Calculated properties

ordered HfSnSe1.5S2.5 (space group Cm), sheet, N = 2 layers; rVV10 (remark: doubtful); vacuum work function 6.31 eV
MnFe2 (space group Cmmm); PET-OMat-S (machine-learned potential); lowest zone-center optical phonon frequency (negative if imaginary) 63.79 1/cm
ZrSeTe (space group P-6m2), Sb substituting for Te, 25% Sb; rev-vdW-DF2; cell parameter a 3.721 Å; lattice parameter c 13.54 Å; average of the 3 shortest interatomic distances from the doping site 3.076 Å; change in average atomic volume -2.247 %
ZrSiC2(10-10) slab (space group P6_3mc), d_slab = 11.4 Å; PBEsol; average nearest-neighbour interatomic distance 1.935 Å; slab thickness between the outermost nuclei 11.13 Å; minimum atomic pair distance r_min 1.793 Å
ordered W0.75Mo0.25Te2 (space group Pm); r²SCAN (remark: doubtful: it includes the strain energy of another functional's geometry); E_form -0.15 eV atom⁻¹
wolframite indium tantalate(001) slab, d_slab = 10.3 Å; BLYP; E_vac − E_VBM 6.40 eV
rock-salt rubidium fluoride(001) slab (space group Fm-3m), d_slab = 14.4 Å; SCAN (remark: doubtful: it includes the strain energy of another functional's geometry); surface energy per unit area 0.20 J/m^2
FePdSn2Pb2 (space group C2); PBE; DOS near EF (about ±0.4 eV) 0.683 states/eV per atom; electron spin polarization in an energy window around EF -33.46 %; largest atomic spin magnetic moment 2.177 μ_B